Computed values

crystal	space group	case	functional	remark	result
MgMnF4	Cmmm	-	DFT (PBE)	-	largest atomic spin magnetic moment 4.583 μB
CaCu2O2	I41/amd	shear strain of +2.25% between the [110] and [001] directions	DFT (PBE)	-	average nearest-neighbour interatomic distance 1.941 angstrom
CsCrBr3	C2/m	-	DFT (PBEsol)	-	largest atomic spin magnetic moment 3.609 μB
LuInGa2O6	R3	-	MACE-MPA-0 (machine-learned potential)	-	cell volume per atom 11.5 Å³/atom
NbMoB4	Pmmm	-	DFT (r2SCAN)	-	average DOS within approximately ±0.2 eV of the Fermi level 0.385 states/eV per atom
tausonite (SrTiO3)	-	P = 8 GPa	PET-MAD-S 1.6 (machine-learned potential)	-	lowest zone-center optical phonon frequency (negative if imaginary) 115.9 cm^-1
ZnCr2O4	I41/amd	+2.25% isotropic strain within the (001) plane	DFT (PBEsol)	-	hole effective mass mh* harmonically averaged over directions 2.431 m_e; largest atomic spin magnetic moment 2.700 μB; energy relative to the unstrained structure 7.771 meV atom⁻¹; ⟨σ∥⟩ (tension positive) 5.619 GPa
Co2FeCd	Fm-3m	-	DFT (PBE)	-	average DOS within approximately ±0.2 eV of the Fermi level 0.963 states/eV per atom; mean Fermi speed 2.643 10⁵ m/s; spin polarization near EF -60.15 %; shear modulus (VRH average) 42.81 GPa; Young's modulus (Voigt–Reuss–Hill average) 117.2 GPa; elastic stiffness coefficient c11 170.3 GPa
Fe4PtPdNi2	Pmm2	-4.5% isotropic strain within the (100) plane	DFT (r2SCAN)	-	net magnetic moment μ 1.79 μ_B/atom
ZnSnPBi	Pmm2	-	MACE-MPA-0 (machine-learned potential)	-	enthalpy of formation 0.02 eV per atom
In2GaAl2P5	Cm	-	HSE06@PBE	-	calculated minimum direct band gap 2.243 eV
KBiZrTiO6	Cm	-	DFT (PBEsol)	doubtful	average electron effective mass 1.83 m_e